{"compound": "triclinic C18H16Cl2N4Pd", "space_group": "P-1, triclinic", "method": "r2SCAN+rVV10", "field gradient Vzz (Cl) [×10²¹ V/m²]": 19.0, "field gradient's asymmetry (Cl)": 0.16, "quadrupole coupling size (Cl) [MHz]": 37.6, "highest NQR line (Cl) [MHz]": 18.9}
{"compound": "hexagonal Sc3Mg3PdPt2", "space_group": "P-62m, hexagonal", "method": "r2SCAN", "field gradient Vzz (Sc) [×10²¹ V/m²]": 2.10, "field gradient's asymmetry (Sc)": 0.28, "quadrupole coupling size (Sc) [MHz]": 11.2, "highest NQR line (Sc) [MHz]": 2.38, "field gradient Vzz (Mg) [×10²¹ V/m²]": -0.42, "field gradient's asymmetry (Mg)": 0.23}
{"compound": "triclinic C17H13F5N2O2", "space_group": "P-1, triclinic", "method": "r2SCAN+rVV10", "mean Bader charge (C) [e]": 0.41, "mean Bader charge (H) [e]": 0.12, "mean Bader charge (O) [e]": -1.25, "mean Bader charge (N) [e]": -1.33, "mean Bader charge (F) [e]": -0.67}
{"compound": "YPd2Al", "space_group": "R-3m", "method": "r2SCAN", "states at the Fermi level per eV per atom of its element (Y 4d)": 0.61, "states at the Fermi level per eV per atom of its element (Pd 4d)": 0.18, "states at the Fermi level per eV per atom of its element (Al 3p)": 0.67}